compound  system  method  remark  177Hf isotropic hyperfine interaction at the main spin-bearing atom, charge state +1 [MHz]
O vacancy with 2 added H atoms near the monoclinic HfO2(001)/amorphous SiO2 interface  1.5 Å from interface 1, on the monoclinic HfO2 side  HSE06  one site in one model; this method missed its lab check  -37.3